| compound | symmetry | case | method | density of states N(E) averaged over approximately EF ± 0.2 eV [states/eV per atom] |
|---|---|---|---|---|
| RuPd3Ge4 | Pm | +3% biaxial strain in the (001) plane, other dimensions held | WC | 0.419 |